hexagonal BN, defect pair of a substitutional beryllium impurity at the boron site and the nitrogen vacancy, at the measured lattice, charge +2, atom: Be with 3 N at 1.56 to 1.89 Å, part of the defect
functional: DFT (r2SCAN)
ground-state Bader charge of Be: 1.68 e

alpha-quartz SiO₂ [P3₂21], defect pair of a substitutional carbon impurity at the oxygen site and a potassium interstitial defect, charge +1, spin 1, about C1 symmetry, nucleus: Si with 4 O at 1.61 to 1.62 Å, 4.32 Å from the atom with the most spin
functional: hybrid DFT (HSE06)
remark: the isotropic part lacks core polarization
weakest principal silicon-29 hyperfine coupling: -3.42 MHz
²⁹Si principal hyperfine coupling constant (intermediate in magnitude): -3.47 MHz
largest-magnitude principal value of the ²⁹Si hyperfine tensor: -4.80 MHz

Ce-doped ZnO (P63mc, 2.08% of Zn sites substituted, 8.8×10²⁰ cm⁻³), periodic array of neutral dopants, at the undoped r2SCAN lattice, site symmetry m
functional: DFT (r2SCAN)
remark: not checked against measurements; another form is close in energy, and other methods may prefer it; the relaxation didn't fully converge
average first-shell distance around cerium: 2.225 angstrom
shortest bond length around Ce: 2.213 angstrom
maximum nearest-neighbour distance of Ce: 2.252 angstrom
off-centre displacement of cerium: 0.07 angstrom
net magnetisation per impurity atom: 0.93 μ_B
mean undoped-host bond length at the substitution site: 1.973 angstrom

cubic RuSi [Pm3̄m], interstitial tungsten (Wᵢ) diffusion
functional: optB86b-vdW on r²SCAN geometries
remark: not checked against measurements
migration energy for three-dimensional diffusion: 1.39 eV
highest saddle-point energy along the W diffusion path relative to bulk W: 9.10 eV
true interstitial energy above the ground-state configuration on a host lattice site: 0.95 eV
activation energy for migration as a true interstitial, with no stop on a host atom's site: 0.45 eV

pristine Ru(0001), band of the rock of CH3 bonded to three Ru (4 modes per cell) at the reacting site before the step AlMe2* → AlMe* + Me* (earlier: AlMe3 monomer dissociates at its bond to Me), 1.0 nm² cell
functional: r²SCAN+rVV10
remark: such values missed their lab check in r2SCAN+rVV10; one Me had left the Al atom beforehand, which the equation doesn't show; other bonds also changed, which the equation doesn't show
lower end of the band's harmonic frequency range: 420 cm-1
highest harmonic frequency in the band: 468 cm-1

InGaZnO₄ in a low-density amorphous state at 5.24 g/cm³, O atom (bonded to 2 In and 1 Ga; to 3 In and 1 Ga without the defect; 2.87 Å from the defect) at an O vacancy with one H 3.9 Å away (charge -1; as H on metal; the missing O was bonded to 2 In and 1 Ga; the metals nearest to the vacant site are In at 1.6 Å, In at 2.0 Å, In at 2.9 Å, In at 3.5 Å and Ga at 3.5 Å)
functional: LAK on r²SCAN geometries
remark: such values missed their lab check; a learned potential made the glass; metals trap two of the electrons, and in HSE06 such forms are almost never as stable as charge +1
¹⁷O quadrupolar coupling constant C_Q: 4.08 MHz

one S atom on free-standing monolayer 1H-MoS2 with two S vacancies, one in each face and as close as they can be, where it lands
functional: r²SCAN+rVV10
maximum guest harmonic frequency in the rigid-sheet approximation: 372 cm-1
frozen-sheet ν̃_harm of the 2nd highest guest mode: 335 cm-1
harmonic frequency of the adsorbate's 3rd highest mode (substrate held fixed): 331 cm-1

an extra Mg atom in borophosphosilicate glass with three B and two P to 14 Si, charge 0, mean over cells
functional: r²SCAN+rVV10 on r²SCAN geometries
remark: not checked against measurements; the glass is a bond-switching model; a lower path may be missing
ΔE‡ for 10 Å migration from the lowest-energy site: 2.43 eV